Calculated properties

a-InGaZnO4 cooled at a rate of 3 × 10¹² K/s, O atom (bonded to 4 Zn; 3.46 Å from the defect) at an O vacancy holding one H (charge -1; as H on metal; the missing O was bonded to 2 In and 1 Zn; nearest metals In at 1.8 Å, In at 1.9 Å, Zn at 2.2 Å, Ga at 3.3 Å and Zn at 3.5 Å)
functional: r2SCAN
remark: not checked against measurements; a learned potential made the glass; it may ionize in a larger cell; metals trap two of the electrons, and in HSE06 such forms are almost never as stable as charge +1; without the cell's charged background, about 0.2 eV higher per unit of positive charge; with the core hole its sign may differ
initial-state contribution to the O 1s binding energy shift from the average over O atoms in the defect-free film: -0.22 eV
defect-induced initial-state shift in the O 1s binding energy of the same atom: 0.15 eV

amorphous In-Ga-O with In:Ga = 1:2, O atom (bonded to 1 In and 2 Ga; 2.63 Å from the defect) (the higher in shift of 2 such) at an O vacancy holding two H (charge 0; as two H on metals; the missing O was bonded to 3 Ga; nearest metals Ga at 1.9 Å, Ga at 2.3 Å, Ga at 2.4 Å, Ga at 2.9 Å and Ga at 3.0 Å)
functional: r2SCAN
remark: not checked against measurements; a learned potential made the glass; with the core hole its sign may differ
initial-state contribution to the O 1s binding energy shift from the average over O atoms in the defect-free film: -0.08 eV
defect-induced initial-state shift in the O 1s binding energy of the same atom: -0.16 eV